Simulation summary

Compound & Symmetry & Case & Theory & Remark & Result \\
\hline
FeCoPt(110) surface & I4mm & 9.5 Å film & HSEsol & - & density of states within about 0.2 eV of the Fermi level 0.332 states/eV per atom; spin polarisation near the Fermi level -50.74 %; largest spin moment on one atom 3.521 μB \\
SrPb$_{2}$F$_{6}$ & Immm & - & DFT-HSE06 & - & lattice constant a 4.177 Å; lattice constant b 5.908 Å; lattice constant c 12.52 Å; density 6.622 g/cm³; mean distance to the nearest neighbour 2.535 Å; shortest distance between two atoms 2.521 Å \\
In2Ga3P4As & Cm & neutral In-on-Ga antisite (site 1 of 3), 30-atom cell, from the pure elements & DFT-PBEsol & - & formation energy 0.3 eV \\
Nb$_{3}$Mo$_{4}$ & R-3 & - & DFT-PBEsol & - & bulk modulus 239 GPa \\
BaCoSi$_{2}$(100) surface & Pmmn & 9.7 Å film & DFT-HSE06 & - & work function 3.0 eV \\
CaLaCuSe$_{2}$Te & Cmcm & point defect Cu$_\text{Te}^{0}$, 36-atom cell, from the pure elements & DFT-r2SCAN & - & formation energy 4.2 eV \\
VNi$_{6}$Si & P4/mmm & - & PET-OMat-S (machine-learned potential) & - & formation energy -0.3 eV per atom \\
La$_{3}$FeAl$_{3}$Si$_{2}$ & P31m & point defect As$_\text{Si}$, 1 in 6 & r2SCAN+rVV10 & doubtful: it includes the strain energy of another functional's geometry & substitution energy -1.4 eV \\
BaSrGa$_{2}$Al$_{2}$ & P4mm & point defect V$_\text{Ga}^{0}$ (site 1 of 2), 24-atom cell, from the pure elements & r2SCAN+SOC & - & formation energy 2.2 eV \\
Hf$_{3}$RhCo$_{2}$Al$_{3}$ & - & (10-10) slab, about 12 Å thick (on the ordered crystal's own axes) & DFT-r2SCAN & - & work function 4.1 eV \\
CuS$_{2}$C$_{2}$O$_{6}$F$_{6}$ & P-1 & freestanding sheet, 2 layers & rVV10 & - & cleavage energy 0.2 J/m² \\
MnCo$_{2}$Al$_{3}$(110) surface & P4/mmm & 8.0 Å film & PBEsol+DMFT & - & largest lasting moment of a d shell in the paramagnet 2.954 μB; largest instantaneous moment of a d shell 3.222 μB \\
Mg$_{2}$PbS$_{3}$ & P-3m1 & - & PET-OMat-S (machine-learned potential) & - & bulk modulus 65 GPa \\
Ag$_{4}$Cu & - & (001) slab, about 11 Å thick ({103} on the underlying tetragonal axes) & DFT (LDA) & - & work function 4.6 eV \\
Sn2O3 & C2/m & sheet, 2 layers & r2SCAN+D3(BJ) & - & electron affinity 3.4 eV \\
LaPdMnGe2 & I-4m2 & neutral Pd interstitial, 25-atom cell, from the pure elements & MACE-MPA-0 (machine-learned potential) & - & formation energy 1.7 eV \\